DFT results

* a-C:H with 36 at.% H (modeled as C₉₆H₅₄), reaction C=C + H2O → C(OH)-CH of one molecule with one C=C bond, at one 1.34 Å bond picked as typical, with the attacked C bonded to 1 H and 2 C, and the double bond's other C to 1 H and 2 C at angles of 119° and 121° to the bond: r2SCAN+rVV10 (remark: this method missed its lab check on reaction energies; the glass is a bond-switching model) Δ_rE relative to the infinitely separated molecule and glass, negative if exoergic 0.32 eV
* amorphous InGaZnO₄ quenched at 270 K/ps, Zn atom (bonded to 4 O; 3.11 Å from the defect) at interstitial H (charge -1; as a hydroxyl; nearest metals Ga at 2.4 Å, In at 2.5 Å, Zn at 2.6 Å, In at 2.7 Å and Zn at 2.7 Å): DFT (r2SCAN) (remark: such values missed their lab check; a learned potential made the glass; it may ionize in a larger cell; metals trap two of the electrons, and in HSE06 such forms are almost never as stable as charge +1; includes a lasting rearrangement of the glass) ⁶⁷Zn quadrupole coupling constant (C_Q) -16.3 MHz, electric field gradient asymmetry parameter 0.48
* antipolar orthorhombic (Pbca) HfO₂ doped with 6.25 cat.% Ce, epitaxial constraint: polar phase (001), biaxial strain -3%, orientation of lowest energy for this phase, 1 SQS, Hf₃₀Ce₂O₆₄: DFT-PBEsol (remark: not checked against measurements) relative energy with respect to the ferroelectric Pca2_1 film -83.8 meV per formula unit
* the reaction RhCl(PF3)2* → RhCl(PF3)* + PF3* on Al/Rh-terminated RhAl(110): optB88-vdW//rev-vdW-DF2 (remark: the same calculation in rev-vdW-DF2 missed its lab check; it probably has a faster way to split; only an estimate, as no saddle converged) forward barrier E_a,fwd, referenced to the adsorbed reactant 0.57 eV, TS energy vs. gas-phase reactant -2.57 eV
* a free-standing (001) film of 6 cation layers cut from tetragonal (P42/nmc) HfO2, indexed on a 3.6 × 3.6 × 5.2 Å cell, with 3 H2O taken up on each face per 25 Å² cell: r2SCAN on r2SCAN+rVV10 geometries (remark: the same calculation in r2SCAN+rVV10 missed its lab check; the film left that phase as it relaxed, and what it became depends on the search) ΔE per adsorbed H₂O with respect to the clean film (negative when adsorption is favored) -1.215 eV
* amorphous SiO2 with 4.1 OH per nm², reaction O-H* + Hf(MeCp)2Me(OMe) → O-Hf(MeCp)2(OMe)* + CH4 (Hf(MeCp)2Me(OMe) = methoxo(methyl)bis(methylcyclopentadienyl)hafnium) at a full inhibitor layer of (dimethylamino)trimethylsilane (bound by SiMe3(NMe2) + H* → SiC3H9* + C2H7N; 2.8 per nm²), 1.45 nm² cell, gas at 10 Pa: transition-state theory on optB88-vdW//r2SCAN+rVV10 (remark: not checked against measurements; a structure isn't fully relaxed; from a constrained structure, not a true saddle; one patch of a glass that a learned potential made; the slab has a lower form; with estimated vibrations) log10[k(250 °C)/s⁻¹] for the adsorbed precursor state reacting -21.7
* Lu-substituted AlN in the layered hexagonal phase, kept flat, with Lu at 25% cation-site occupancy, zero external stress, random alloy modelled by one Al₃₆Lu₁₂N₄₈ SQS: DFT-PBEsol (remark: not checked against measurements) relative energy with respect to the wurtzite phase 152.4 meV per formula unit
* exchange reaction Si(CH₃)₄(g) + Zn(C₂H₅)₂(g) → Si(CH₂CH₃)(CH₃)₃(g) + Zn(C₂H₅)(CH₃)(g): PBE0-D3(BJ)//ωB97X-D3(BJ) (remark: not checked against measurements) 298 K reaction enthalpy -8.7 kJ mol⁻¹
* cubic zinc-blende ZnO with 8.33% of the cations substituted by Cd, zero external stress, random alloy modelled by one Zn₄₄Cd₄O₄₈ SQS: r2SCAN+rVV10 mean q_B(Zn) 1.28 e, mean q_B(Cd) 1.20 e, mean q_B(O) -1.27 e
* gas-phase reaction AlH2(NEt2) → AlH2(NHEt) + C2H4: transition-state theory on CCSD(T)//PBE0-D3(BJ) (remark: not checked against measurements) log10[k∞(200 °C)/s⁻¹] -21.3, log10[k∞(300 °C)/s⁻¹] -15.1, log10[k∞(400 °C)/s⁻¹] -10.8
* aqueous cleavage of the Ge-S bond of Ge(OH)3-SGeH3 (a cluster model of sulfur-passivated germanium) by H2O2 (keeping its O-O bond), 3 additional explicit water molecules, 1 M etchant, associative mechanism: ωB97M-V/SMD//B3LYP-D4 (remark: this method missed its lab check) ΔG_RC relative to isolated reactants (T = 25 °C) 18.2 kJ mol⁻¹, ΔG_TS1 vs. isolated reactants (Ge–O bond making plus 2 H transfers, T = 25 °C) 72.9 kJ mol⁻¹, relative Gibbs energy of intermediate 1 (adduct, 25 °C, separated reactants = 0) 63.3 kJ mol⁻¹, relative free energy of the second transition structure (H transfer) at 25 °C, with the sum of the isolated reactants set to zero 105.2 kJ mol⁻¹, Gibbs free energy of the second intermediate (adduct) relative to the separated reactants at 25 °C 80.9 kJ mol⁻¹, Gibbs free energy of TS3 (Ge-S bond cleavage) relative to the separated reactants at 25 °C 84.0 kJ mol⁻¹
* the aqueous cleavage of the Si-N bond of Si(NH2)2F-NHSiH3 (a cluster model of silicon nitride) by water, 1 further explicit water, in pure water, associative path: PBE0-D3(BJ)/SMD//B3LYP-D4 (remark: this method missed its lab check; in ωB97M-V/SMD it lies below a neighboring minimum, so is no barrier from that side) relative free energy of the second transition structure (H transfer) at 25 °C, with the sum of the isolated reactants set to zero 32.6 kJ mol⁻¹, free energy of the third activated complex (H transfer) relative to the sum of the individual reactant free energies at 25 °C 34.8 kJ mol⁻¹